Simulation summary

Within PBEsol ΔSCF on HSE06 geometries, an Al atom (bonded to 3 O at 1.75 to 1.77 Å and 1 N at 1.88 Å; bonded to the added N; 1.8 Å into the amorphous Al2O3 from the interface) at an O vacancy with 2 N in place of 2 O beside it (charge +3; spin moment 1 μB; 0.5 Å into the amorphous Al2O3 from the interface) in a stack of a-Al<sub>2</sub>O<sub>3</sub>/a-InGaZnO<sub>4</sub> stack (remark: atoms' shifts narrowly missed their lab check; one small model of the interface; includes a wider rearrangement of the stack; an unsure alignment; atoms move off their sites; the frozen core made Al's shifts 12% off in test molecules) is found to have an Al 2p binding-energy shift excluding final-state screening, vs. the same atom with no defect of 0.74 eV and a final-state relaxation contribution to the Al 2p BE shift vs. the same atom with no defect of -0.23 eV.